formula & space group & system & theory & remark & result \\
\hline
Cs6ZnSnTe6 & Cm & - & DFT-PBE & doubtful & directionally averaged hole effective mass (harmonic mean) 4.209 m_e \\
Li2ZrWO6 & P4/m & - & DFT-PBE & doubtful & directionally averaged hole effective mass (harmonic mean) 0.567 m_e \\
ordered Hf0.5Ti0.5O2 & Pmc21 & - & r2SCAN+D3(BJ)-ATM & - & directionally averaged hole effective mass (harmonic mean) 3.739 m_e \\
Ga2ScBN4 & Pm & in the Ga2AlBN4 lattice & DFT (r2SCAN) & doubtful & directionally averaged hole effective mass (harmonic mean) 2.498 m_e \\
ordered Na0.5Li0.5NbO3 & R3 & under biaxial strain of -1.6% in the (11-20) plane & DFT-PBE & doubtful & directionally averaged hole effective mass (harmonic mean) 3.507 m_e \\
K3TaNb2O9 & Amm2 & +4.5% biaxial strain in the (100) plane & DFT (r2SCAN) & - & directionally averaged hole effective mass (harmonic mean) 1.723 m_e; strain energy 24.93 meV/atom; average in-plane stress (tensile positive) 5.659 GPa \\
BiAlO3 & I4/mcm & - & DFT-PBEsol & - & directionally averaged hole effective mass (harmonic mean) 1.506 m_e \\
natrite (Na2CO3) & - & - & PBEsol+D3(BJ) & doubtful & directionally averaged hole effective mass (harmonic mean) 2.860 m_e \\
Hf3ZrO8 & Pmm2 & +1.6% biaxial strain in the (100) plane & rSCAN & doubtful & directionally averaged hole effective mass (harmonic mean) 1.237 m_e \\
HfNF & F-43m & - & DFT-PBE & doubtful & directionally averaged hole effective mass (harmonic mean) 1.335 m_e \\
RbPbI2Br & P4/mmm & - & rVV10 & - & directionally averaged hole effective mass (harmonic mean) 0.160 m_e \\
MgO & P63mc & - & DFT-PBE & doubtful & directionally averaged hole effective mass (harmonic mean) 1.077 m_e \\
ordered Hf0.25Zr0.75O2 & P-4m2 & +2.4% [110] uniaxial strain & AM05 & doubtful & directionally averaged hole effective mass (harmonic mean) 1.427 m_e \\
CrNbO4 & Cmcm & - & DFT-PBEsol & doubtful & directionally averaged hole effective mass (harmonic mean) 2.235 m_e \\
Sn2SiGeO8 & Pmmn & - & LAK & - & directionally averaged hole effective mass (harmonic mean) 1.458 m_e \\
GaBSb2 & P-4m2 & - & TASK & - & directionally averaged hole effective mass (harmonic mean) 0.099 m_e \\
InCu7O4 & C2/m & (001)-plane biaxial strain: +3.6%, cell clamped out of plane & DFT-PBE & - & directionally averaged hole effective mass (harmonic mean) 1.651 m_e \\
Ba2ZrSnO6 & P4/mmm & - & DFT (r2SCAN) & doubtful & directionally averaged hole effective mass (harmonic mean) 1.121 m_e \\
Ta3VO10 & Pm & under biaxial strain of -3% in the (001) plane & DFT-PBEsol & - & directionally averaged hole effective mass (harmonic mean) 2.219 m_e; strain energy 30.77 meV/atom; average in-plane stress (tensile positive) -11.73 GPa \\
LuIn2GaO6 & P-6m2 & - & DFT (r2SCAN) & doubtful & directionally averaged hole effective mass (harmonic mean) 0.750 m_e \\
GeSnO2 & P4/nmm & - & rev-vdW-DF2 & - & directionally averaged hole effective mass (harmonic mean) 2.981 m_e \\
ordered Sn0.5Ge0.5Se & Pmc21 & -2% [100] uniaxial strain & DFT (LDA) & - & directionally averaged hole effective mass (harmonic mean) 0.317 m_e \\
InAlO3 & R-3c & - & mBJ & - & directionally averaged hole effective mass (harmonic mean) 4.149 m_e \\
ordered Sn0.5Ge0.5O2 & Pmn21 & +1% [100] uniaxial strain & DFT (LDA) & - & directionally averaged hole effective mass (harmonic mean) 1.400 m_e; strain energy 1.072 meV/atom; uniaxial stress σ (positive in tension) 3.344 GPa \\
Sb2Se2Te & - & 2D form, biaxial in-plane strain ε = +0.8% & DFT (LDA) & - & directionally averaged hole effective mass (harmonic mean) 0.453 m_e; strain energy 0.965 meV/atom; mean in-plane stress (σ_xx + σ_yy)/2 (negative in compression) 0.734 N/m \\
ScAlIn2O6 & R3 & -4.5% uniaxial deformation along [0001], cell otherwise fixed & DFT-PBEsol & doubtful & directionally averaged hole effective mass (harmonic mean) 3.020 m_e \\
RbLaSn2O6 & P4/mmm & -0.75% biaxial strain in the (100) plane & DFT-PBEsol & doubtful & directionally averaged hole effective mass (harmonic mean) 1.911 m_e \\
TaVSe5 & Pm & - & PBE+U & doubtful & directionally averaged hole effective mass (harmonic mean) 2.110 m_e \\
Al2Ga6Te3Se3S2 & Pm & at 1.5 GPa & r2SCAN+D3(BJ) & - & directionally averaged hole effective mass (harmonic mean) 0.318 m_e \\
Cd2SSe & Cm & +1% biaxial strain in the (100) plane & RPBE & - & directionally averaged hole effective mass (harmonic mean) 0.286 m_e \\
Mg2BVO6 & R3 & - & DFT (r2SCAN) & - & directionally averaged hole effective mass (harmonic mean) 2.622 m_e \\
Cd2ZnF6 & Immm & - & DFT-PBEsol & doubtful & directionally averaged hole effective mass (harmonic mean) 3.436 m_e \\